When a-InGaZnO4:H_i (q = +1, O–H group with O–Ga = 1.93, 1.95 Å and H···O = 2.25 Å to the next O) is calculated with r²SCAN (remark: a learned potential made the glass; this method's wavenumbers just missed their lab check), the harmonic O-H stretching frequency is 3531 1/cm, the bond length d(O-H) is 0.978 angstrom and the q_Bader(H) is 0.62 e.